Simulation summary

formula & space group & theory & distance between the nearest europium and platinum atoms [Å] \\
\hline
Eu$_{5}$Pt$_{2}$ & C2/c & r2SCAN meta-GGA & 2.96 \\